Formula  Space group  Case  measured  Method  Remark  Result
InAl4GaN6  Cm  -  -  r²SCAN  -  average ε_∞ 4.810; orientationally averaged refractive index in the long-wavelength limit 2.193
CuTaO3  R-3c  -  -  GGA-PBEsol  doubtful  average ε_∞ 9.531; orientationally averaged refractive index in the long-wavelength limit 3.087
Cl3InMg  #221  -  -  GGA-PBEsol  -  average ε_∞ 4.164; orientationally averaged refractive index in the long-wavelength limit 2.041; birefringence Δn (n_e − n_o) 0.000
Cl4Li2Zn  #111  -  -  r2SCAN+D3(BJ)  -  average ε_∞ 2.639; orientationally averaged refractive index in the long-wavelength limit 1.624; birefringence Δn (n_e − n_o) 0.008
O11SbScTi4  #8  -  -  GGA-PBEsol  -  average ε_∞ 6.363; orientationally averaged refractive index in the long-wavelength limit 2.523
Br6Cs2Po  #225  -  -  GGA-PBEsol  -  average ε_∞ 4.051; orientationally averaged refractive index in the long-wavelength limit 2.013; birefringence Δn (n_e − n_o) 0.000
LaNa2SbTe4  #10  -  -  GGA-PBEsol  doubtful  average ε_∞ 10.79; orientationally averaged refractive index in the long-wavelength limit 3.284
FNa3Te  #221  -  -  EV93  -  average ε_∞ 3.855; orientationally averaged refractive index in the long-wavelength limit 1.963; birefringence Δn (n_e − n_o) 0.000
ordered Ga0.25Al0.75As  #156  -  Ga0.25Al0.75As (alloy, F-43m): refractive index 3.027 (film, at 1550 nm, m-line grating coupling)  r2SCAN+D3(BJ)  -  average ε_∞ 8.915; orientationally averaged refractive index in the long-wavelength limit 2.986
Zn3CdIn2P2N8  P1  -  -  GGA-PBEsol  doubtful  average ε_∞ 6.101; orientationally averaged refractive index in the long-wavelength limit 2.470
Cu2HfMgTe4  #121  -3% biaxial strain in the (001) plane, other dimensions held  -  r²SCAN  doubtful  average ε_∞ 9.030; orientationally averaged refractive index in the long-wavelength limit 3.005
ordered Al1.5Ga0.5O3  #7  -  -  GGA-PBEsol  -  average ε_∞ 3.736; orientationally averaged refractive index in the long-wavelength limit 1.933
CaGa2N3PSi  #8  -  -  GGA-PBEsol  -  average ε_∞ 7.526; orientationally averaged refractive index in the long-wavelength limit 2.743
Au2CsO4Rb  #38  -  -  GGA-PBEsol  -  average ε_∞ 3.497; orientationally averaged refractive index in the long-wavelength limit 1.870
Cl2H4O2Sr  #12  -  Cl2H4O2Sr (C2/c): refractive index 1.594 (at 589 nm)  GGA-PBEsol  -  average ε_∞ 2.365; orientationally averaged refractive index in the long-wavelength limit 1.538
ordered Ba0.875Sr0.125O  #187  -  -  AK13  -  average ε_∞ 3.859; orientationally averaged refractive index in the long-wavelength limit 1.964; birefringence Δn (n_e − n_o) 0.047